Calculated properties

Task: estimate the r²SCAN result for Sr2NiIr2 (space group P4/mbm, tetragonal).
Answer: magnetization M 0.00 μ_B/atom